First-principles data

vdW-DF2 gives the tetragonal La2PdO2(100) surface (I4/mmm) (7.9 Å thick film) a theoretical bandgap of 0.38 eV.

HISS predicts that a (11-20) slab of rhombohedral cesium hexafluoroiodate(V) (R-3) (8.1 Å thick film) has a theoretical bandgap of 6.27 eV.

r²SCAN+rVV10 gives the (100) surface of MgMnCu2S4 (I-42m) (5.3 Å film) a theoretical bandgap of 0.00 eV.

HSE06 predicts that a thin film exposing the (010) face of Sc3Sb2Te (thickness ≈ 12 Å, indexed as {110} in the underlying cubic cell, As substituted for the outermost Sb) has a theoretical bandgap of 0.00 eV.

HISS predicts that a thin film exposing the (100) face of Ti6RuFe (t_film ≈ 11 Å, surface ∥ parent {110}_tet) has a theoretical bandgap of 0.00 eV.

DD-RSH-CAM predicts that berndtite (tin disulfide) (P-3m1) has a theoretical bandgap of 2.68 eV. As measured, it has a band gap of 2.1 eV (berndtite).

WC gives the cubic Pd2AuZn(110) surface (Fm-3m) (8.8 Å thick film) a theoretical bandgap of 0.00 eV.

PBEsol gives monoclinic germanium carbide (P2/m) (remark: doubtful: it relaxed to a cell whose proportions differ from the given one's by over 8%) a theoretical bandgap of 0.29 eV.

PBEsol gives the (001) surface of Y2PtSi (P21/m) (14.6 Å film) a theoretical bandgap of 0.00 eV.

HSE06 predicts that the cubic cesium borohydride(110) surface (F-43m) (12.8 Å thick film) has a theoretical bandgap of 6.18 eV.

HSE06 gives a thin film exposing the (11-20) face of Co2Ni7 (roughly 8 Å in thickness, corresponding to a {211} face of the cubic parent) a theoretical bandgap of 0.00 eV.

TASK predicts that the beta-SrHN(010) surface (5.8 Å thick film) (remark: doubtful) has a theoretical bandgap of 1.91 eV.